gaseous Ir(MeCp)(C4H6), name: (butadiene)(methylcyclopentadienyl)iridium by G0W0@ωB97X-D3(BJ)//ωB97X-D3(BJ) (remark: not checked against measurements) => BE of occupied level 1 (levels counted from the highest, degeneracies grouped) 7.2 eV, BE of occupied level 2 (levels counted from the highest, degeneracies grouped) 8.0 eV, BE of occupied level 3 (levels counted from the highest, degeneracies grouped) 8.2 eV, BE of occupied level 4 (levels counted from the highest, degeneracies grouped) 8.6 eV, BE of occupied level 5 (levels counted from the highest, degeneracies grouped) 10.3 eV, BE of occupied level 6 (levels counted from the highest, degeneracies grouped) 11.2 eV
gaseous Ti(NEtMe)3, name: tris(ethylmethylamido)titanium by G0W0@ωB97X-D3(BJ)//ωB97X-D3(BJ) (remark: not checked against measurements) => BE of occupied level 1 (levels counted from the highest, degeneracies grouped) 6.3 eV, BE of occupied level 2 (levels counted from the highest, degeneracies grouped) 7.8 eV, BE of occupied level 3 (levels counted from the highest, degeneracies grouped) 8.1 eV, BE of occupied level 4 (levels counted from the highest, degeneracies grouped) 10.6 eV, BE of occupied level 5 (levels counted from the highest, degeneracies grouped) 11.0 eV, BE of occupied level 6 (levels counted from the highest, degeneracies grouped) 12.2 eV
gaseous BCl2(OSiMe3), name: dichloro(trimethylsiloxy)borane by G0W0@ωB97X-D3(BJ)//ωB97X-D3(BJ) => BE of occupied level 1 (levels counted from the highest, degeneracies grouped) 11.2 eV, BE of occupied level 2 (levels counted from the highest, degeneracies grouped) 11.2 eV, BE of occupied level 3 (levels counted from the highest, degeneracies grouped) 11.5 eV, BE of occupied level 4 (levels counted from the highest, degeneracies grouped) 11.9 eV, BE of occupied level 5 (levels counted from the highest, degeneracies grouped) 12.4 eV, BE of occupied level 6 (levels counted from the highest, degeneracies grouped) 12.5 eV
gaseous ZnEt2(OMe2), name: (dimethyl ether)diethylzinc by G0W0@ωB97X-D3(BJ)//ωB97X-D3(BJ) => BE of occupied level 1 (levels counted from the highest, degeneracies grouped) 8.3 eV
gaseous TaEtCl3, name: trichloro(ethyl)tantalum by G0W0@ωB97X-D3(BJ)//ωB97X-D3(BJ) (remark: not checked against measurements) => BE of occupied level 1 (levels counted from the highest, degeneracies grouped) 7.1 eV, BE of occupied level 2 (levels counted from the highest, degeneracies grouped) 10.4 eV, BE of occupied level 3 (levels counted from the highest, degeneracies grouped) 11.8 eV, BE of occupied level 4 (levels counted from the highest, degeneracies grouped) 12.2 eV, BE of occupied level 5 (levels counted from the highest, degeneracies grouped) 12.5 eV, BE of occupied level 6 (levels counted from the highest, degeneracies grouped) 12.9 eV
gaseous NtBu, name: tert-butylnitrene by G0W0@ωB97X-D3(BJ)//ωB97X-D3(BJ) (remark: not checked against measurements) => BE of occupied level 1 (levels counted from the highest, degeneracies grouped) 10.5 eV, BE of occupied level 2 (levels counted from the highest, degeneracies grouped) 11.4 eV, BE of occupied level 3 (levels counted from the highest, degeneracies grouped) 12.4 eV, BE of occupied level 4 (levels counted from the highest, degeneracies grouped) 12.4 eV, BE of occupied level 5 (levels counted from the highest, degeneracies grouped) 13.0 eV, BE of occupied level 6 (levels counted from the highest, degeneracies grouped) 13.6 eV
gaseous Ir(hfac)(C2H4)2, name: bis(ethylene)(hexafluoroacetylacetonato)iridium by G0W0@ωB97X-D3(BJ)//ωB97X-D3(BJ) (remark: not checked against measurements) => BE of occupied level 1 (levels counted from the highest, degeneracies grouped) 7.9 eV, BE of occupied level 2 (levels counted from the highest, degeneracies grouped) 8.6 eV, BE of occupied level 3 (levels counted from the highest, degeneracies grouped) 9.2 eV, BE of occupied level 4 (levels counted from the highest, degeneracies grouped) 9.3 eV, BE of occupied level 5 (levels counted from the highest, degeneracies grouped) 10.2 eV, BE of occupied level 6 (levels counted from the highest, degeneracies grouped) 10.6 eV
gaseous RuI3, name: ruthenium triiodide by G0W0@ωB97X-D3(BJ)//ωB97X-D3(BJ) (remark: not checked against measurements) => BE of occupied level 1 (levels counted from the highest, degeneracies grouped) 9.0 eV, BE of occupied level 2 (levels counted from the highest, degeneracies grouped) 9.0 eV, BE of occupied level 3 (levels counted from the highest, degeneracies grouped) 9.2 eV, BE of occupied level 4 (levels counted from the highest, degeneracies grouped) 9.3 eV, BE of occupied level 5 (levels counted from the highest, degeneracies grouped) 9.6 eV, BE of occupied level 6 (levels counted from the highest, degeneracies grouped) 9.6 eV